Calculated properties

Q: What does HISS give for a hafnium–oxygen divacancy (V_Hf–V_O) in m-hafnium oxide (on O bonded to 3 Hf at 2.08 Å on average, magnetization 0 μB per cell at charge -2 and 1 μB per cell at charge -3, not the lowest-energy form at charge -3) (remark: such barriers missed their lab check, and real ones can be far lower)?
A: The ΔE_b for electron capture, q = -2 (classical, from potential energy curves along the configuration coordinate) is 0.12 eV.